DFT results

2H-silver, initially HCP | DFT (PBE) | compression modulus: 91 GPa; vs expt.: Ag (Fm-3m): bulk modulus = 101 GPa
ZrNbCu2 (space group Amm2) | DFT (r2SCAN) | cell parameter a: 4.018 Å | lattice parameter b: 3.065 Å | cell parameter along the c axis: 10.46 Å | calculated density: 8.024 g/cc | mean nearest-neighbor separation: 2.582 Å
molybdenum dibromide dioxide, two-dimensional crystal, biaxially strained in plane by -0.5% | rSCAN | valence band maximum below the vacuum level: 7.3 eV
niobium digermanide (space group Fddd, no. 70) | DFT (PBEsol) (remark: doubtful: it includes the strain energy of another functional's geometry) | formation energy per atom: -0.4 eV per atom; vs expt.: NbGe2 (hexagonal, P6222): formation enthalpy = -87.1 kJ/mol (298 K, derived from disproportionation temperature and thermodynamic data)